Calculated properties

crystal	case	functional	remark	In 3d5/2 core ionization energy (relative to the vacuum level of the surface with no adsorbate, calibrated using one experimental peak) [eV]
bixbyite In2O3 exposing an adsorbate-free (111) plane	surface In atom (bonded to 5 O, and to F of the adsorbate; 0.9 Å below the adsorbate-free surface's top heavy atom) beside reacted WF6 (split into F5W (on In and O) and F (on In)), adsorption density 0.56 nm⁻²	r2SCAN ΔSCF on r2SCAN+rVV10 geometries	its lab check passed, but had no case like this; its calibration, in a metal, may not carry over; other products may be lower	449.27